Q: What does PET-OMAD-S (machine-learned potential) give for Ta2SiC (P4/mmm)?
A: The energy of formation is 0.0 eV/atom.

Task: estimate the GGA-PBEsol result for Ge5SiN8 (F-43m).
Answer: energy of formation -0.3 eV/atom

Q: What does MACE-MPA-0 (machine-learned potential) give for rhombohedral ordered Mg0.5Zn0.5SiO3 (#146)?
A: The energy of formation is -2.6 eV/atom.

Q: What does GGA-PBEsol give for tetragonal Ti2BiAlO6 (#123)?
A: The energy of formation is -2.2 eV/atom.

Q: What does r²SCAN give for FeB-type manganese monoboride (spin-polarized, FM) (remark: doubtful: it includes the strain energy of another functional's geometry)?
A: The energy of formation is -0.5 eV/atom.
In experiments on MnB (Pnma), the formation enthalpy is -75.3 kJ/mol, or -0.39 eV/atom (298 K).

Task: estimate the PET-OMAD-S+D3(BJ) (machine-learned potential) result for trigonal ordered GaTe0.25Se0.25S0.5 (#156).
Answer: energy of formation -0.5 eV/atom

Task: estimate the MACE-MPA-0 (machine-learned potential) result for Ca3ZnO4 (R-3m).
Answer: energy of formation -2.7 eV/atom

Task: estimate the MS2 result for MgZnSe2 (P4/mmm).
Answer: energy of formation -0.9 eV/atom